Computed values

α-Al2O3, gallium on the aluminum site adjacent to zirconium on the aluminum site, charge 0, spin 1/2, about C1 symmetry, nucleus: Zr with 6 O at 2.00 to 2.19 Å, part of the defect and with the most spin by DFT-HSE06 (remark: hardly checked against measurements for such a metal; this charge is never the stable one; the orbital term is left out, and may be large; the isotropic part lacks core polarization) → ⁹¹Zr anisotropic hyperfine coupling constant b (A∥ = a + 2b) 27.6 MHz